Relaxed structures from a DFT study of W on Si's site near the interface of Si4O5N2 on Si(001)

They can include metastable forms and reference structures, such as a clean host or a free molecule. Learned potentials proposed many of the starting structures, and made any amorphous part.

A periodic cell (H12N44O108Si307W), relaxed in HSE06:
472
Lattice="11.5491 11.5491 0 -11.5491 11.5491 0 -0.5436 -0.5228 28.8671" pbc="T T T"
O -0.645 7.326 0.157
O -0.637 18.828 0.171
O 0.389 11.357 0.332
O -11.163 11.313 0.385
O -8.259 11.31 0.367
O 3.308 11.319 0.351
Si -1.252 11.425 0.524
Si 2.086 3.416 0.625
O 5.119 6.027 0.582
Si -6.618 11.247 0.647
Si 4.95 11.256 0.639
Si 10.302 11.422 0.558
Si -2.268 15.374 0.566
O 5.154 17.582 0.634
Si -6.975 7.541 0.688
Si 4.548 7.539 0.655
Si 2.224 15.109 0.676
Si -2.297 3.872 0.762
Si -6.482 14.826 0.798
Si 5.226 14.861 0.845
Si -2.082 7.46 1.007
Si 2.246 7.548 1.026
Si -2.079 19 1.006
Si 1.846 11.341 1.139
Si 2.276 19.126 1.056
Si -9.706 11.335 1.183
O 5.543 8.071 1.829
Si -1.989 13.34 1.832
O -5.995 8.076 1.872
Si 9.57 13.328 1.891
Si 1.73 5.458 1.983
Si -2.002 9.583 1.982
Si 9.548 9.574 1.992
Si -6.138 16.77 2.019
Si -6.09 13.021 2.133
Si 5.494 13.018 2.142
Si 5.458 16.802 2.084
Si 1.797 17.064 2.054
Si 1.85 13.37 2.246
Si -2.182 17.059 2.22
Si -2.245 5.587 2.334
Si -6.021 9.666 2.316
Si 5.527 9.654 2.296
Si -9.679 13.339 2.332
Si 1.807 9.399 2.381
Si 1.818 20.952 2.422
Si -3.982 13.277 3.26
Si 7.577 13.264 3.302
Si -0.169 5.553 3.446
Si 7.604 9.638 3.406
Si -3.94 9.656 3.412
Si -0.189 13.408 3.42
Si -4.189 17.133 3.396
Si -0.161 17.1 3.435
Si -0.182 1.846 3.471
Si 3.591 5.536 3.484
Si -4.216 5.641 3.506
Si -0.214 9.451 3.527
Si 3.635 17.107 3.543
Si -0.215 20.995 3.543
Si 3.706 13.269 3.642
Si 3.678 9.548 3.741
Si -7.824 13.248 3.695
Si -7.859 9.556 3.773
Si 7.481 7.587 4.701
Si -4.062 15.198 4.737
Si -0.2 7.495 4.826
Si -4.077 7.64 4.763
Si -0.187 11.447 4.789
Si 11.359 11.432 4.819
Si -3.977 11.493 4.826
Si 7.572 11.469 4.84
Si 7.487 15.199 4.768
Si -0.204 19.034 4.827
Si -0.179 3.705 4.888
Si 3.676 7.49 4.865
Si -7.854 15.236 4.928
Si -0.176 15.248 4.869
Si 3.697 15.225 4.936
Si 3.693 19.057 4.907
Si -7.898 11.425 5.099
Si 3.64 11.435 5.052
Si -2.158 19.067 6.137
Si -2.142 3.698 6.186
Si -2.147 7.532 6.155
Si 1.728 7.53 6.195
Si 5.622 7.54 6.177
Si -5.927 7.565 6.231
Si -2.077 11.445 6.192
Si 5.648 11.414 6.233
Si 9.467 11.431 6.212
Si -5.91 15.225 6.224
Si -2.144 15.245 6.164
Si 1.74 15.228 6.247
Si 5.635 15.215 6.241
Si 1.724 19.077 6.202
Si 1.744 3.683 6.251
Si -9.884 11.427 6.278
Si -5.883 11.415 6.252
Si 1.667 11.432 6.255
Si -2.107 9.482 7.516
Si 1.707 9.473 7.537
Si 9.434 9.463 7.516
Si -2.136 17.171 7.545
Si 1.719 1.779 7.625
Si -2.134 5.629 7.556
Si 1.743 5.628 7.588
Si -5.936 9.484 7.59
Si 5.608 9.466 7.551
Si -5.929 13.318 7.601
Si -2.101 13.339 7.573
Si 1.719 13.324 7.617
Si 5.618 13.304 7.606
Si 9.447 13.334 7.583
Si -5.905 17.174 7.56
Si 1.742 17.172 7.589
Si 5.643 17.171 7.574
Si 1.703 21.016 7.552
Si -0.197 5.632 8.933
Si 3.696 5.632 8.921
Si -7.91 9.498 8.889
Si -4.006 9.486 8.925
Si -0.193 9.488 8.904
Si 3.645 9.492 8.872
Si 7.529 9.479 8.91
Si -7.874 13.301 8.927
Si -4.017 13.307 8.945
Si 3.672 13.296 8.927
Si -0.2 17.177 8.928
Si 3.692 17.179 8.928
Si -0.201 21.028 8.908
Si -0.191 1.777 8.966
Si -4.017 5.628 8.961
Si -0.19 13.326 8.959
Si 7.53 13.3 8.951
Si -4.019 17.178 8.952
Si -0.18 -0.165 10.314
Si -4.028 3.676 10.278
Si -0.176 3.695 10.297
Si -7.892 7.595 10.262
Si -4.015 7.58 10.29
Si -0.175 7.59 10.273
Si 3.657 7.596 10.256
Si 7.529 7.578 10.283
Si -7.896 11.384 10.293
Si -4.025 11.39 10.324
Si -0.176 11.387 10.313
Si 3.657 11.376 10.286
Si 7.52 11.38 10.321
Si -7.867 15.226 10.262
Si -4.028 15.229 10.274
Si -0.176 15.242 10.293
Si 3.683 15.221 10.264
Si -0.177 19.132 10.274
Si -2.113 3.644 11.616
Si 1.77 3.659 11.634
Si -2.084 7.608 11.631
Si -5.967 7.661 11.61
Si 5.58 7.661 11.607
Si -5.951 15.232 11.622
Si -2.112 15.192 11.611
Si 1.769 15.205 11.633
Si 5.599 15.229 11.625
Si -2.089 19.156 11.628
Si 1.745 7.561 11.653
Si -9.793 11.379 11.689
Si -5.985 11.389 11.662
Si -2.093 11.394 11.683
Si 1.762 11.376 11.685
Si 5.564 11.385 11.662
Si 9.452 11.391 11.682
Si 1.743 19.108 11.655
Si -2.064 5.614 12.836
Si -6.008 5.691 12.836
Si 5.537 5.693 12.835
Si -2.067 17.161 12.832
Si 1.756 5.589 12.958
Si -5.983 13.31 13.01
Si -2.103 13.312 13.05
Si 5.566 13.306 13.013
Si 1.757 17.134 12.956
Si -2.107 1.761 13.05
Si 1.744 1.758 13.056
Si -9.75 9.461 13.078
Si -5.932 9.524 13.109
Si -2.1 9.495 13.074
Si 1.802 9.462 13.079
Si 5.616 9.522 13.111
Si 9.447 9.493 13.074
Si 1.748 13.303 13.054
Si -4.031 5.776 14.027
Si -4.034 17.323 14.022
Si -0.211 5.441 14.242
Si -0.212 16.985 14.236
Si 3.698 5.673 14.296
Si 3.701 17.216 14.293
Si -0.187 1.713 14.433
Si -0.152 9.421 14.396
Si -4.066 13.276 14.371
Si -0.182 13.258 14.431
Si 7.482 13.276 14.375
Si -7.873 13.365 14.424
Si 3.676 13.359 14.427
Si -0.154 20.969 14.396
Si -7.837 9.457 14.517
Si 3.713 9.458 14.523
Si -3.993 9.627 14.511
Si 7.556 9.625 14.513
Si -4.217 3.864 15.274
Si -4.22 15.413 15.27
Si -0.121 7.363 15.523
Si -0.123 18.906 15.516
Si -4.015 7.543 15.575
Si -4.017 19.088 15.572
Si 3.608 3.81 15.732
Si 3.612 15.355 15.732
Si -0.267 3.619 15.824
Si -11.737 11.319 15.801
Si -0.183 11.317 15.802
Si -7.811 11.451 15.798
Si 3.735 11.45 15.809
Si -0.265 15.162 15.819
Si -7.803 7.464 15.851
Si 3.744 7.467 15.86
Si -3.926 11.54 16.048
Si 7.619 11.539 16.053
Si -2.483 3.865 16.74
Si -2.483 15.406 16.733
Si -2.062 7.08 16.764
Si -5.928 15.995 16.779
Si 5.623 15.995 16.782
Si -2.063 18.615 16.757
Si -5.761 6.795 16.935
Si 5.789 6.794 16.937
Si 1.697 6.875 16.912
Si 1.7 18.407 16.893
Si 1.701 4.374 17.048
Si 1.748 11.745 17.01
Si -9.798 11.758 16.991
H 1.728 13.244 16.998
H -9.82 13.258 16.973
Si 1.704 15.912 17.044
Si -5.971 11.514 17.296
Si 5.576 11.515 17.308
N -2.26 5.431 17.411
N -2.257 16.968 17.409
Si -1.868 11.517 17.468
Si 9.677 11.511 17.472
O -3.255 14.298 17.747
O -3.249 2.756 17.759
O 1.4 7.837 18.217
O -6.185 10.12 18.194
O 5.358 10.123 18.207
O 1.404 19.358 18.202
O -5.509 15.499 18.322
O 6.041 15.5 18.326
N -1.788 7.64 18.4
O -2.078 10.238 18.442
O 9.462 10.224 18.432
N -5.905 12.899 18.408
N 5.646 12.9 18.421
N -1.794 19.178 18.389
O 1.977 3.716 18.534
O -5.255 6.981 18.49
O 6.297 6.976 18.492
O -1.307 12.668 18.529
O 1.981 15.265 18.536
O -1.316 1.092 18.556
Si -4.652 14.146 18.583
Si 6.901 14.149 18.592
Si -1.855 6.018 18.943
Si -1.854 17.56 18.941
Si -9.7 11.505 19.318
Si 1.847 11.508 19.346
Si -2.161 8.946 19.408
Si -2.166 20.481 19.395
O -0.427 5.458 19.461
O -8.118 8.667 19.545
Si -7.118 9.947 19.535
O -0.426 17.007 19.465
O 3.424 8.678 19.567
Si 4.43 9.953 19.552
N -7.988 11.45 19.589
N 3.56 11.457 19.608
Si 1.826 19.915 19.648
Si 1.818 8.378 19.674
Si -7.012 12.875 19.77
Si 4.539 12.88 19.785
N 1.048 1.488 19.929
Si -4.41 7.078 19.874
N 1.047 13.046 19.938
Si -4.409 18.622 19.877
Si -0.671 1.297 20.05
Si 1.917 3.044 20.012
N -3.747 8.678 20.007
N 7.801 8.675 20.006
N -10.357 9.983 19.968
N 1.193 9.996 20.028
Si -0.678 12.874 20.03
Si 1.923 14.599 20.017
N -3.067 5.943 20.122
O -4.144 13.863 20.083
O 7.406 13.868 20.093
N -3.061 17.491 20.125
N -8.072 14.073 20.552
N 3.483 14.082 20.564
O 1.36 7.11 20.666
O -1.166 9.035 20.739
O 1.361 18.661 20.659
O -1.159 20.558 20.713
Si 0.443 5.716 20.81
O -6.136 9.719 20.796
O 5.419 9.722 20.808
O -3.99 11.254 20.816
O 7.563 11.257 20.817
Si 0.446 17.267 20.812
O -1.397 2.463 20.918
H 6.141 6.848 20.924
H -5.411 6.856 20.921
O -0.931 11.542 20.897
O 10.662 11.519 20.94
O -1.398 14.038 20.906
O 1.316 4.302 20.954
O 1.326 15.858 20.957
Si -4.536 9.752 21.063
Si 7.021 9.752 21.066
Si -0.061 21.698 21.131
Si -0.087 10.197 21.161
Si -4.504 12.743 21.218
Si 7.046 12.744 21.225
N -6.184 12.716 21.316
N 5.367 12.721 21.33
Si -2.535 5.667 21.727
Si -2.529 17.213 21.73
N -0.802 5.906 22.023
Si -7.672 13.155 22.047
N -0.792 17.439 22.035
H -8.648 12.062 22.06
H 2.904 12.085 22.084
Si 3.884 13.173 22.066
O -2.906 4.169 22.203
O -2.912 15.718 22.206
Si -2.304 2.679 22.265
Si -2.301 14.231 22.262
O -3.569 13.225 22.442
O 7.979 13.223 22.453
O -3.464 6.702 22.56
O -4.247 9.273 22.595
O 7.323 9.277 22.597
O -10.892 10.215 22.59
O 0.567 10.382 22.645
O -3.454 18.252 22.56
Si -4.331 7.827 23.318
Si 7.233 7.829 23.32
O -5.915 7.437 23.379
O 5.646 7.453 23.374
O -1.413 2.476 23.59
O -7.591 13.577 23.618
O 3.975 13.602 23.638
O -1.407 14.015 23.581
H 1.233 4.766 23.73
Si -0.595 6.213 23.709
H 1.279 16.321 23.731
Si -0.597 17.716 23.731
O -0.758 7.79 24.081
Si -10.505 10.804 24.073
Si 1.016 10.919 24.136
O -0.771 19.296 24.099
N 0.866 5.528 24.284
O 3.25 8.138 24.333
O -9.045 11.482 24.346
N 0.845 17.007 24.331
O -0.016 0.422 24.364
H -4.462 4.401 24.351
O -1.906 5.577 24.444
O -8.318 8.074 24.358
O 2.515 11.524 24.361
H -4.483 15.942 24.36
O -1.918 17.09 24.455
O 0.038 12.116 24.58
Si -6.834 7.514 24.707
Si 4.721 7.548 24.697
Si -0.977 1.595 24.861
N -3.726 7.776 24.921
Si -7.975 12.587 24.89
Si 3.606 12.605 24.912
Si -1.063 13.228 24.944
N -3.716 19.318 24.923
N 0.886 9.524 25.111
N 0.894 21.008 25.114
N -4.423 4.974 25.18
N -4.448 16.524 25.184
Si -3.162 6.122 25.314
Si -0.638 8.803 25.347
Si -3.169 17.655 25.32
O -6.926 6.031 25.392
O 4.61 6.069 25.386
O -1.768 9.948 25.446
O -6.662 11.811 25.432
O 4.928 11.822 25.426
Si -0.632 20.298 25.37
Si 2.213 8.554 25.53
O 9.804 9.906 25.507
Si -9.348 8.475 25.563
O -2.333 12.491 25.628
O 9.335 12.483 25.675
O -0.14 2.602 25.835
N -6.177 8.627 25.842
N 5.392 8.651 25.837
Si 1.357 5.614 25.935
Si -4.498 8.855 26.044
Si 7.075 8.861 26.043
N -4.288 10.578 26.047
N 7.301 10.587 26.047
O -0.501 14.314 25.988
Si 1.346 17.081 25.983
O -8.522 13.537 26.077
O 3.077 13.522 26.133
Si -5.792 5.158 26.185
O 1.831 7.131 26.2
Si -5.82 16.725 26.183
O 1.821 18.602 26.239
O 2.467 4.51 26.347
Si -2.656 11.04 26.267
Si 8.936 11.034 26.299
O 2.489 16.016 26.411
O 2.973 9.429 26.641
O -0.662 7.98 26.732
O -8.598 9.356 26.677
Si -5.647 11.477 26.67
Si 5.939 11.482 26.668
O -0.629 19.451 26.74
N 5.136 15.238 26.823
N -6.479 15.26 26.808
N -0.012 5.333 26.942
N -2.676 6.199 26.938
N -2.674 17.728 26.941
Si 3.437 14.848 27.028
Si -8.176 14.865 26.973
N -0.003 16.788 27.021
Si -7.103 9.099 27.198
Si 4.454 9.125 27.184
O -5.118 12.868 27.311
O 6.481 12.861 27.32
O -5.239 6.036 27.443
Si -1.095 6.574 27.417
Si -0.404 15.148 27.362
O -5.248 17.603 27.434
Si -1.084 18.055 27.435
W -0.332 3.473 27.471
O -4.1 8.401 27.558
O 7.466 8.401 27.556
N -6.47 10.543 27.901
N 5.106 10.553 27.898
O -2.329 11.024 27.859
O 9.225 11.031 27.895
Si -3.912 18.367 27.948
Si -3.915 6.822 27.951
Si -5.535 14.313 27.951
Si 6.137 14.325 27.952
O 4.332 7.915 28.231
O -7.171 7.896 28.257
O 0.707 14.404 28.255
O -1.72 15.09 28.266
O 0.46 2.112 28.478
O -3.987 3.389 28.451
H 1.205 7.292 28.533
O -4.188 14.971 28.558
H 1.21 18.84 28.568
N -8.481 14.513 28.662
N 3.218 14.543 28.741
O -1.483 3.843 28.836

A periodic cell (H12N44O108Si307W, charge -1, net moment 1 μB), relaxed in HSE06:
472
Lattice="11.5491 11.5491 0 -11.5491 11.5491 0 -0.5436 -0.5228 28.8671" pbc="T T T"
O -0.647 7.339 0.181
O -11.026 11.292 0.167
O -0.664 18.931 0.177
O 0.394 11.363 0.347
O -8.196 11.303 0.365
O 3.314 11.301 0.363
Si -1.248 11.436 0.543
Si 2.055 3.655 0.562
O 5.089 6.033 0.593
Si 4.962 11.237 0.648
Si -2.269 15.4 0.584
O 5.129 17.592 0.636
Si -6.991 7.556 0.697
Si 4.546 7.555 0.669
Si -6.565 11.248 0.655
Si 2.217 15.139 0.683
Si -2.31 3.89 0.784
Si -6.481 14.84 0.79
Si 5.221 14.86 0.85
Si -2.084 7.478 1.021
Si 2.249 7.611 1.047
Si -9.675 11.354 1.105
Si -2.101 19.119 1.056
Si 2.257 19.165 1.064
Si 1.854 11.358 1.151
Si 9.585 13.294 1.816
Si -1.988 13.357 1.837
O -5.997 8.079 1.876
O 5.534 8.061 1.855
Si -2.008 9.598 1.994
Si 9.443 9.728 1.977
Si -6.139 16.78 2.027
Si 1.765 5.554 2.053
Si -6.083 13.037 2.128
Si 5.489 13.01 2.136
Si 5.448 16.809 2.082
Si 1.786 17.093 2.059
Si 1.805 1.875 2.161
Si 1.85 13.392 2.246
Si -2.181 17.114 2.193
Si -2.252 5.612 2.345
Si 5.553 9.643 2.331
Si -6.023 9.665 2.331
Si 1.804 9.437 2.416
Si 1.749 21.002 2.41
Si 7.59 13.206 3.258
Si -3.981 13.283 3.266
Si -0.19 1.837 3.414
Si -3.945 9.653 3.427
Si -0.19 13.415 3.425
Si -4.179 17.136 3.396
Si -0.175 17.118 3.436
Si -4.224 5.632 3.511
Si -0.176 5.57 3.459
Si 3.619 5.572 3.525
Si -0.224 9.46 3.542
Si 7.619 9.553 3.46
Si 3.627 17.118 3.543
Si -0.319 20.985 3.497
Si -7.895 13.288 3.597
Si 3.706 13.273 3.642
Si -7.904 9.571 3.745
Si 3.686 9.56 3.756
Si -4.064 15.202 4.734
Si 7.494 15.163 4.736
Si -0.209 7.504 4.841
Si -4.085 7.633 4.77
Si 7.443 7.557 4.752
Si 7.561 11.429 4.831
Si 11.35 11.417 4.778
Si -3.988 11.499 4.828
Si -0.195 11.457 4.797
Si -0.203 19.058 4.821
Si -0.184 3.688 4.859
Si 3.68 3.683 4.911
Si 3.68 7.513 4.9
Si 3.694 15.231 4.933
Si -0.18 15.261 4.865
Si 3.676 19.076 4.898
Si -7.938 11.465 5.038
Si 3.638 11.445 5.062
Si -2.16 19.063 6.137
Si -2.144 3.688 6.167
Si 1.732 3.678 6.238
Si -2.156 7.534 6.163
Si 1.72 7.534 6.207
Si 5.607 7.523 6.227
Si -5.943 7.573 6.223
Si -5.922 11.437 6.216
Si 5.649 11.42 6.238
Si 9.465 11.438 6.19
Si -2.088 11.452 6.197
Si -5.923 15.218 6.213
Si 1.736 15.232 6.245
Si 5.642 15.207 6.224
Si -2.146 15.25 6.165
Si 1.714 19.075 6.203
Si -9.904 11.431 6.253
Si 1.662 11.436 6.26
Si -2.139 5.619 7.547
Si -2.117 9.488 7.518
Si 1.701 9.479 7.545
Si 9.432 9.47 7.503
Si -2.137 17.174 7.549
Si 1.698 21.023 7.539
Si 1.709 1.775 7.613
Si 1.732 5.62 7.585
Si -5.958 9.503 7.568
Si 5.605 9.471 7.563
Si -5.94 13.318 7.595
Si -2.107 13.346 7.576
Si 1.714 13.329 7.619
Si 5.613 13.308 7.608
Si 9.442 13.331 7.574
Si -5.931 17.152 7.579
Si 1.741 17.173 7.59
Si 5.639 17.169 7.558
Si -0.205 5.627 8.93
Si 3.676 5.618 8.935
Si -7.92 9.501 8.882
Si -4.025 9.498 8.911
Si -0.201 9.491 8.908
Si 3.64 9.494 8.879
Si 7.532 9.486 8.909
Si -7.886 13.301 8.922
Si -4.027 13.308 8.942
Si 3.668 13.299 8.929
Si 7.528 13.304 8.948
Si -0.203 17.175 8.931
Si 3.693 17.173 8.923
Si -0.205 21.032 8.899
Si -0.197 1.776 8.96
Si -4.024 5.627 8.951
Si -0.196 13.328 8.961
Si -4.027 17.172 8.95
Si -0.184 -0.165 10.31
Si -4.033 3.679 10.275
Si -0.182 3.692 10.296
Si -7.894 7.594 10.253
Si -4.025 7.585 10.275
Si -0.181 7.588 10.27
Si 3.649 7.593 10.258
Si 7.524 7.579 10.277
Si -7.902 11.384 10.29
Si -4.033 11.393 10.322
Si -0.181 11.39 10.316
Si 3.653 11.379 10.29
Si 7.518 11.384 10.321
Si -7.88 15.216 10.272
Si -4.034 15.228 10.276
Si -0.179 15.243 10.297
Si 3.68 15.221 10.267
Si -0.18 19.135 10.268
Si -2.118 3.645 11.615
Si 1.759 3.654 11.641
Si -2.093 7.61 11.623
Si -5.971 7.66 11.604
Si 5.576 7.66 11.604
Si -5.957 15.231 11.625
Si -2.117 15.19 11.614
Si 1.767 15.205 11.636
Si 5.596 15.229 11.627
Si 1.741 19.106 11.648
Si -2.093 19.154 11.622
Si 1.738 7.561 11.654
Si -9.798 11.379 11.687
Si -5.991 11.39 11.661
Si -2.099 11.396 11.683
Si 1.757 11.378 11.689
Si 5.562 11.387 11.663
Si 9.45 11.392 11.681
Si -2.069 5.617 12.834
Si -6.01 5.692 12.835
Si 5.534 5.694 12.836
Si -2.069 17.161 12.832
Si 1.752 5.589 12.959
Si -5.986 13.309 13.013
Si 5.565 13.306 13.015
Si 1.755 17.136 12.956
Si -2.109 1.761 13.05
Si 1.738 1.753 13.061
Si -9.75 9.458 13.072
Si -5.935 9.523 13.105
Si -2.104 9.495 13.072
Si 1.798 9.462 13.08
Si 5.613 9.521 13.109
Si 9.444 9.491 13.07
Si -2.107 13.31 13.054
Si 1.746 13.303 13.059
Si -4.034 5.776 14.028
Si -4.036 17.323 14.024
Si -0.215 5.444 14.243
Si -0.214 16.985 14.237
Si 3.695 5.674 14.298
Si 3.699 17.217 14.294
Si -0.191 1.71 14.436
Si -0.156 9.422 14.398
Si -4.069 13.275 14.375
Si -0.184 13.256 14.435
Si 7.481 13.277 14.377
Si -7.876 13.363 14.426
Si 3.675 13.359 14.431
Si -0.155 20.963 14.39
Si -7.838 9.455 14.515
Si 3.711 9.457 14.524
Si -3.995 9.625 14.51
Si 7.554 9.622 14.511
Si -4.216 3.865 15.277
Si -4.22 15.413 15.273
Si -0.122 7.365 15.526
Si -0.123 18.905 15.519
Si -4.015 7.543 15.576
Si -4.016 19.087 15.575
Si 3.607 3.811 15.733
Si 3.612 15.356 15.733
Si -0.268 3.62 15.825
Si -11.736 11.31 15.795
Si -0.184 11.316 15.808
Si -7.811 11.448 15.799
Si 3.735 11.449 15.813
Si -0.265 15.162 15.822
Si -7.803 7.463 15.854
Si 3.744 7.467 15.864
Si 7.618 11.537 16.05
Si -3.927 11.538 16.05
Si -2.481 3.868 16.744
Si -2.482 15.406 16.735
Si -2.062 7.082 16.768
Si -5.928 15.993 16.782
Si 5.624 15.994 16.785
Si -2.062 18.616 16.762
Si -5.759 6.795 16.939
Si 5.79 6.793 16.941
Si 1.696 6.879 16.916
Si 1.7 18.408 16.897
Si 1.701 4.375 17.048
Si 1.749 11.738 17.019
Si -9.799 11.75 16.99
H -9.823 13.25 16.975
H 1.727 13.237 17.01
Si 1.706 15.911 17.049
Si -5.971 11.51 17.299
Si 5.577 11.513 17.31
N -2.255 5.433 17.415
N -2.256 16.968 17.412
Si -1.867 11.519 17.475
Si 9.678 11.502 17.461
O -3.247 2.757 17.762
O -3.254 14.298 17.75
O 1.398 7.837 18.225
O -6.185 10.116 18.198
O 5.36 10.119 18.208
O 1.404 19.361 18.206
O -5.509 15.495 18.325
O 6.041 15.496 18.329
N -1.785 7.645 18.403
O 9.459 10.222 18.432
N -5.903 12.896 18.411
N 5.651 12.896 18.426
N -1.789 19.177 18.395
O -1.305 1.09 18.531
O 1.982 3.717 18.533
O -5.251 6.982 18.493
O 6.303 6.97 18.496
O -2.077 10.241 18.451
O -1.304 12.669 18.537
O 1.988 15.257 18.538
Si -4.65 14.143 18.586
Si 6.904 14.147 18.595
Si -1.848 6.022 18.947
Si -1.849 17.556 18.944
Si -9.697 11.502 19.319
Si -2.159 8.947 19.416
Si 1.852 11.503 19.356
Si -2.165 20.481 19.4
O -0.421 5.465 19.468
Si -7.117 9.945 19.54
O -0.419 17.002 19.463
O -8.119 8.667 19.552
O 3.426 8.675 19.568
Si 4.433 9.949 19.554
N -7.986 11.449 19.593
N 3.566 11.454 19.614
Si 1.82 8.375 19.683
Si 1.824 19.914 19.655
Si -7.009 12.873 19.773
Si 4.548 12.875 19.794
N 1.054 1.488 19.92
Si -4.406 7.077 19.878
N 1.052 13.042 19.945
Si -4.403 18.614 19.882
Si -0.666 1.304 20.026
Si 1.922 3.045 20.011
N -3.744 8.679 20.013
N 7.804 8.67 20.01
N -10.356 9.985 19.977
N 1.199 9.993 20.044
Si -0.674 12.871 20.04
Si 1.931 14.593 20.021
N -3.06 5.948 20.125
O -4.14 13.858 20.085
O 7.411 13.863 20.095
N -3.055 17.481 20.129
N -8.066 14.075 20.552
N 3.489 14.075 20.57
O 1.365 7.107 20.675
O -1.163 9.034 20.746
O 1.36 18.657 20.661
O -1.16 20.57 20.719
Si 0.447 5.714 20.822
O -6.134 9.716 20.8
O 5.422 9.717 20.808
O -3.989 11.25 20.824
O 7.567 11.25 20.824
Si 0.449 17.258 20.814
O -1.394 2.483 20.871
H 6.145 6.84 20.926
H -5.409 6.852 20.922
O -0.926 11.539 20.904
O 10.656 11.532 20.922
O -1.393 14.034 20.916
O 1.319 4.298 20.954
O 1.335 15.853 20.956
Si -4.534 9.748 21.073
Si 7.024 9.745 21.072
Si -0.065 21.714 21.135
Si -0.084 10.195 21.177
Si -4.501 12.741 21.223
Si 7.061 12.741 21.233
N -6.181 12.715 21.318
N 5.38 12.723 21.34
Si -2.531 5.671 21.732
Si -2.525 17.203 21.737
N -0.797 5.899 22.035
N -0.787 17.415 22.037
H -8.65 12.075 22.062
H 2.92 12.07 22.09
Si -7.667 13.16 22.052
Si 3.891 13.166 22.075
Si -2.277 2.691 22.236
O -2.907 4.169 22.189
O -2.909 15.711 22.22
Si -2.295 14.224 22.277
O -3.565 13.22 22.447
O 8.02 13.22 22.443
O -3.465 6.703 22.557
O -4.248 9.268 22.604
O 7.321 9.266 22.6
O -10.905 10.261 22.596
O -3.451 18.247 22.556
O 0.561 10.383 22.664
Si -4.329 7.821 23.33
Si 7.233 7.818 23.324
O -5.913 7.433 23.389
O 5.645 7.44 23.372
O -1.33 2.512 23.526
O -7.577 13.576 23.624
O 3.966 13.604 23.643
O -1.4 13.999 23.591
Si -0.6 6.194 23.73
Si -0.586 17.711 23.732
H 1.138 4.669 23.82
H 1.288 16.307 23.77
O -0.735 19.301 24.038
O -0.757 7.773 24.09
Si -10.486 10.827 24.081
Si 1.015 10.906 24.162
N 0.835 5.488 24.329
O 3.24 8.11 24.335
O -9.004 11.462 24.34
O 0.06 0.488 24.402
H -4.47 4.399 24.363
O -1.923 5.561 24.443
O -8.315 8.076 24.368
O 2.514 11.52 24.374
H -4.471 15.953 24.362
N 0.849 17.006 24.351
O -1.909 17.11 24.471
O 0.048 12.112 24.612
Si -6.832 7.514 24.719
Si 4.717 7.532 24.696
Si -0.965 1.637 24.827
N -3.72 7.766 24.93
Si -7.948 12.576 24.894
Si 3.594 12.613 24.924
N -3.715 19.314 24.924
Si -1.052 13.23 24.967
N 0.888 9.5 25.124
N 0.896 21.024 25.106
N -4.428 4.969 25.194
N -4.432 16.524 25.193
Si -3.16 6.109 25.334
O 9.79 9.922 25.32
Si -3.163 17.661 25.345
Si -0.641 20.31 25.307
O -6.927 6.032 25.404
O 4.618 6.052 25.384
Si -0.633 8.772 25.37
O -6.629 11.81 25.43
O 4.918 11.838 25.438
Si 2.209 8.516 25.542
O -1.751 9.929 25.473
O 9.278 12.498 25.491
Si -9.348 8.493 25.569
O -2.317 12.482 25.648
N -6.168 8.626 25.849
N 5.38 8.641 25.828
O -0.222 2.646 25.875
Si 1.323 5.57 25.989
Si 7.062 8.856 26.037
N -4.268 10.57 26.048
N 7.282 10.583 25.995
O -0.505 14.339 25.995
Si 1.334 17.103 26.009
Si -4.487 8.848 26.052
Si 8.926 11.042 26.134
O -8.505 13.511 26.09
O 3.058 13.543 26.131
Si -5.795 5.159 26.2
O 1.826 7.093 26.207
Si -5.806 16.723 26.189
O 1.809 18.628 26.249
O 2.464 4.47 26.333
Si -2.639 11.028 26.284
O 2.48 16.039 26.438
O 2.968 9.397 26.65
O -0.654 7.926 26.737
O -8.587 9.378 26.672
Si -5.619 11.475 26.674
Si 5.941 11.481 26.667
O -0.675 19.474 26.68
N -6.458 15.246 26.792
N 5.128 15.239 26.832
N -2.664 6.175 26.953
Si -8.15 14.859 26.962
Si 3.427 14.861 27.039
N -0.021 16.825 27.045
N -2.688 17.738 26.968
N 0.026 5.269 27.063
Si -7.095 9.106 27.203
Si 4.457 9.116 27.184
O -5.095 12.865 27.318
O 6.487 12.861 27.319
Si -0.414 15.178 27.372
O -5.252 17.597 27.446
O -5.235 6.04 27.452
Si -1.071 6.517 27.45
O 7.439 8.406 27.547
Si -1.106 18.107 27.454
W -0.315 3.32 27.619
O -4.084 8.394 27.561
O 9.305 11.011 27.7
N -6.437 10.54 27.902
N 5.105 10.549 27.892
O -2.325 11.018 27.876
Si -3.902 6.814 27.96
Si -5.522 14.312 27.952
Si 6.134 14.323 27.959
Si -3.926 18.383 27.982
O -0.777 1.542 28.214
O 4.354 7.916 28.243
O -7.178 7.906 28.263
O 0.706 14.436 28.257
O -1.726 15.093 28.274
O -3.995 3.4 28.458
H 1.187 7.321 28.556
O -4.188 14.975 28.57
H 1.211 18.84 28.563
N 3.212 14.548 28.749
N -8.473 14.552 28.651
O -1.528 3.944 28.814
Si 10.202 11.716 28.844
